r2SCAN predicts that a neutral O vacancy (V_{O}) in barium trimolybdate (BaMo₃O₁₀) in P2₁/c (Wyckoff position 4e at (0.11, 0.15, 0.66), O-rich limit) has a formation energy E_f of 3.0 eV.